[r2SCAN] tetragonal MgZrCu (space group I4mm): net magnetization = 0.17 T, Fermi-level spin polarization = 8 %